ScHI2 [R3m] | rVV10 | mean electron mass: 1.05 electron masses
La2NiCd4Ge2 [I4/mmm] | MACE-MPA-0 (machine-learned potential) | volume: 24.2 Å³ per atom
Ag2CeN2 [P-3m1], +2.4% biaxial strain in the (0001) plane | GGA-PBEsol | density of states within about 0.2 eV of the Fermi level: 0.100 states/eV per atom | energy relative to the unstrained cell: 8.694 meV/atom | mean in-plane stress, positive in tension: 4.159 GPa
CoPt6Sn [P4/mmm], +2% biaxial strain in the (001) plane | GGA-PBEsol | strain normal to the (001) plane: -2.695 %
SnAs₂Se₂Te₂ [I4̄m2, tetragonal] | r²SCAN | energy of formation: 0.06 eV per atom
FeCo2Al3 [I4/mmm], I4/mmm order with 67% unlike pairs | r²SCAN | bulk modulus: 199 GPa
WCrCo [Imma, orthorhombic] | r²SCAN | density: 13.34 g/cm³ | mean distance to the nearest neighbour: 2.458 Å | lattice constant a: 4.594 Å | lattice constant b: 4.795 Å | lattice constant c: 6.665 Å | mean distance from the Co site to its 6 nearest neighbours: 2.367 Å
MnFe4 [C2/m] | GGA-PBEsol | shortest distance from Fe to its first shell of neighbours: 2.408 Å | longest distance from Fe to its first shell of neighbours: 2.441 Å